Within r2SCAN with HSE06 band edges, Zr6FeAl2 on AlAs(001) (remark: this method failed its lab check) is found to have an n-type SBH of 0.31 eV and a p-type SBH of 1.69 eV. Within r2SCAN with HSE06 band edges, the CaAg–Si(001) interface (remark: this method failed its lab check) is found to have an n-type SBH of 0.11 eV and a p-type SBH of 1.01 eV. the Eu–GaN(000-1) interface was studied in r2SCAN with HSE06 band edges (remark: this method failed its lab check), where its n-type SBH equals 0.98 eV and its p-type SBH equals 2.17 eV. the PtSb–GaN(0001) interface was studied in r2SCAN with HSE06 band edges (remark: this method failed its lab check), where its n-type SBH equals 1.00 eV and its p-type SBH equals 2.16 eV.